Simulation summary

We ran SevenNet-l3i5 (machine-learned potential) on Sr3CaCd4O8 in Pm and found that its average volume per atom is 15.4 A^3/atom.

We ran DFT-HSE06 on ScIn3C3 in P63/mmc (on the lattice of ScGa3C3) and found that its electron effective mass is 0.63 mₑ.